DFT results

When Lu (P63/mmc) is calculated with r2SCAN (remark: without LO-TO splitting), the highest phonon wavenumber at q = 0 (without LO–TO splitting) is 127 cm-1.
When SrInSiH (P3m1) is calculated with PBEsol (remark: without LO-TO splitting), the highest phonon wavenumber at q = 0 (without LO–TO splitting) is 1005 cm-1.
We ran PET-MAD-S 1.6 (machine-learned potential) on Rb2ZnF6 (Fm-3m) (remark: without LO-TO splitting) and found that its highest phonon wavenumber at q = 0 (without LO–TO splitting) is 495 cm-1.
When BaCu2HfTe4 (I222) is calculated with PET-OMAD-S (machine-learned potential) (remark: without LO-TO splitting), the highest phonon wavenumber at q = 0 (without LO–TO splitting) is 240 cm-1.